Simulation summary

At the r²SCAN level, vanadium aluminum carbide (space group No. 194) (Mn+1AXn (MAX) phase, pulled along [101̄0], remaining stress components fully relaxed) shows a transverse strain (along [-12-10], at 1% tensile strain) of -0.2 %, a transverse strain (along [-12-10], at 2.5% tensile strain) of -0.4 %, a transverse strain (along [-12-10], at 5% tensile strain) of -0.7 %, a transverse strain (along [-12-10], at 7.5% tensile strain) of -1.0 %, a transverse strain (along [-12-10], at 10% tensile strain) of -1.1 % and a transverse strain (along [-12-10], at 12.5% tensile strain) of -1.2 %.

According to r²SCAN, diplatinum silicide (space group No. 139) (tensile axis ∥ [001], all other σij = 0) has a transverse strain (perpendicular to the load and to [100], at 15% tensile strain) of -3.6 %.

At the r²SCAN level, BP (space group F-43m) (in tension along [111], other stresses relaxed) shows a transverse strain (along [1-10], at 1% tensile strain) of -0.1 %, a transverse strain (along [1-10], at 2.5% tensile strain) of -0.2 %, a transverse strain (along [1-10], at 5% tensile strain) of -0.3 %, a transverse strain (along [1-10], at 7.5% tensile strain) of -0.4 %, a transverse strain (along [1-10], at 10% tensile strain) of -0.5 % and a transverse strain (along [1-10], at 12.5% tensile strain) of -0.5 %.

At the r²SCAN level, ZnS (space group P63mc) (wurtzite structure, in tension along [2-1-10], other stresses relaxed) shows a transverse strain (along [0001], at 1% tensile strain) of -0.2 %, a transverse strain (along [0001], at 2.5% tensile strain) of -0.5 %, a transverse strain (along [0001], at 5% tensile strain) of -1.0 %, a transverse strain (along [0001], at 7.5% tensile strain) of -1.5 %, a transverse strain (along [0001], at 10% tensile strain) of -2.0 % and a transverse strain (along [0001], at 12.5% tensile strain) of -2.5 %.

At the r²SCAN level, an ordered substitutional alloy with Hf occupying 1/16 of the W sites in tungsten (space group No. 229) (uncharged W₁₅Hf ordered cell, symmetry Pm-3m, pulled along [100] under uniaxial stress) shows a transverse strain (perpendicular to the load and to [010], at 1% tensile strain) of -0.3 %, a transverse strain (perpendicular to the load and to [010], at 2.5% tensile strain) of -0.6 %, a transverse strain (perpendicular to the load and to [010], at 5% tensile strain) of -1.3 %, a transverse strain (perpendicular to the load and to [010], at 7.5% tensile strain) of -2.0 %, a transverse strain (perpendicular to the load and to [010], at 10% tensile strain) of -2.7 % and a transverse strain (perpendicular to the load and to [010], at 12.5% tensile strain) of -3.4 %.

At the r²SCAN level, niobium nitride (space group No. 225) (uniaxial tension along [111] superimposed on a constant hydrostatic pressure of 4 GPa, other stress components relaxed, stress and strain relative to the hydrostatic state) (remark: in r2SCAN the structure is unstable, or nearly so, even before it's strained) shows a transverse strain (perpendicular to the load and to [1-10], at 60% tensile strain) of -9.8 %.

At the r²SCAN level, an ordered alloy with Au on 1 of 16 Cu sites in Cu (space group Fm-3m) (neutral Cu15Au cell of symmetry Im-3m, in tension along [110], other stresses relaxed) shows a transverse strain (perpendicular to the load and to [001], at 1% tensile strain) of 0.1 %, a transverse strain (perpendicular to the load and to [001], at 2.5% tensile strain) of 0.3 %, a transverse strain (perpendicular to the load and to [001], at 5% tensile strain) of 0.7 %, a transverse strain (perpendicular to the load and to [001], at 6.2% tensile strain) of 1.0 %, a transverse strain (perpendicular to the load and to [001], at 7.5% tensile strain) of 1.4 % and a transverse strain (perpendicular to the load and to [001], at 8.8% tensile strain) of 1.8 %.

At the r²SCAN level, an ordered substitutional alloy with Ag occupying 1/16 of the Mo sites in molybdenum (space group No. 229) (uncharged Mo₁₅Ag ordered cell, symmetry Pm-3m, pulled along [100] under uniaxial stress) shows a transverse strain (along [010], at 12.5% tensile strain) of -3.8 %, a transverse strain (along [010], at 13.8% tensile strain) of -4.3 % and a transverse strain (along [010], at 15% tensile strain) of -4.8 %.

At the r²SCAN level, rhodium silicide (space group No. 198) (B20 structure, tensile strain along [100] with all other stress components zero) shows a transverse strain (along [010], at 6.2% tensile strain) of -1.8 % and a transverse strain (along [010], at 7.5% tensile strain) of -2.0 %.

According to r²SCAN, germanium telluride (space group No. 160) (polar rhombohedral phase, uniaxial tensile stress along [21̄1̄0], lateral stresses relaxed) (remark: past the first instability in r2SCAN) has a transverse strain (along [01-10], at 5% tensile strain) of -1.2 %, a transverse strain (along [01-10], at 7.5% tensile strain) of -1.8 %, a transverse strain (along [01-10], at 10% tensile strain) of -2.5 %, a transverse strain (along [01-10], at 12.5% tensile strain) of -3.3 %, a transverse strain (along [01-10], at 15% tensile strain) of -4.5 % and a transverse strain (along [01-10], at 17.5% tensile strain) of -6.1 %.

At the r²SCAN level, an ordered substitutional alloy with Mn occupying 1/16 of the Ru sites in ruthenium (space group No. 194) (P6̄m2 Ru₁₅Mn cell, zero net charge, [0001] tensile loading, transverse and shear stresses relaxed) shows a transverse strain (perpendicular to the load and to [2-1-10], at 1% tensile strain) of -0.2 %, a transverse strain (perpendicular to the load and to [2-1-10], at 2.5% tensile strain) of -0.5 %, a transverse strain (perpendicular to the load and to [2-1-10], at 5% tensile strain) of -0.9 %, a transverse strain (perpendicular to the load and to [2-1-10], at 7.5% tensile strain) of -1.2 %, a transverse strain (perpendicular to the load and to [2-1-10], at 8.8% tensile strain) of -1.4 % and a transverse strain (perpendicular to the load and to [2-1-10], at 10% tensile strain) of -1.6 %.

According to r²SCAN, CdTe (space group F-43m) (in tension along [210], other stresses relaxed) has a transverse strain (perpendicular to the load and to [001], at 15% tensile strain) of -0.4 %, a transverse strain (perpendicular to the load and to [001], at 17.5% tensile strain) of 0.1 %, a transverse strain (perpendicular to the load and to [001], at 20% tensile strain) of 0.8 %, a transverse strain (perpendicular to the load and to [001], at 22.5% tensile strain) of 1.4 %, a transverse strain (perpendicular to the load and to [001], at 25% tensile strain) of 1.7 % and a transverse strain (perpendicular to the load and to [001], at 27.5% tensile strain) of 1.6 %.

According to r²SCAN, ScN (space group Fm-3m) (in tension along [100], other stresses relaxed) (remark: past the first instability in r2SCAN) has a transverse strain (perpendicular to the load and to [010], at 5% tensile strain) of -0.9 %, a transverse strain (perpendicular to the load and to [010], at 7.5% tensile strain) of -1.3 %, a transverse strain (perpendicular to the load and to [010], at 10% tensile strain) of -1.7 %, a transverse strain (perpendicular to the load and to [010], at 12.5% tensile strain) of -2.0 %, a transverse strain (perpendicular to the load and to [010], at 15% tensile strain) of -2.3 % and a transverse strain (perpendicular to the load and to [010], at 17.5% tensile strain) of -2.5 %.

At the r²SCAN level, RuSi (space group Pm-3m) (under a constant hydrostatic pressure of 4 GPa, in tension along [100], other stresses relaxed, stress and strain counted from the hydrostatic state) (remark: past the first instability in r2SCAN) shows a transverse strain (along [010], at 8.8% tensile strain) of -2.0 %, a transverse strain (along [010], at 10% tensile strain) of -2.4 %, a transverse strain (along [010], at 10.9% tensile strain) of -2.7 %, a transverse strain (along [010], at 12.5% tensile strain) of -3.3 % and a transverse strain (along [010], at 15% tensile strain) of -4.3 %.

According to r²SCAN, silica (space group No. 92) (tetragonal α-cristobalite, [110] tension, other five stress components relaxed) (remark: the structure may change to another form before the highest stress; past the first instability in r2SCAN) has a transverse strain (along [001], at 52.5% tensile strain) of -5.6 % and a transverse strain (along [001], at 53.8% tensile strain) of -4.7 %.

At the r²SCAN level, platinum dialuminide (space group No. 225) (CaF2 structure, [111] tensile test at a constant negative hydrostatic pressure of magnitude 2 GPa, other stresses relaxed, stress and strain zeroed at that pressure) shows a transverse strain (perpendicular to the load and to [1-10], at 15% tensile strain) of -5.0 %.